First-principles data

We ran HISS on a near-interface Ge dangling bond with two Si and one Ge back-bonds at SiO2 on strain-relaxed Si0.5Ge0.5(001) (0.5 Å into the Si0.5Ge0.5 from interface 2, total charge +1, reaction: Ge-H + H in a bond of the channel → bare Ge + H2) (remark: one path at one site in one model; the same calculation in HSE06 missed its lab check) and found that its energy of the transition state relative to the neutral dangling bond alone, H2 in the gas and a hole at the valence edge of Si0.5Ge0.5 is 1.03 eV and its energy of the final state relative to the neutral dangling bond alone, H2 in the gas and a hole at the valence edge of Si0.5Ge0.5 is 0.19 eV.